Task: estimate the mBEEF result for Hf3N4 [C2/m].
Answer: total energy with respect to the I-43d structure -131.6 meV atom⁻¹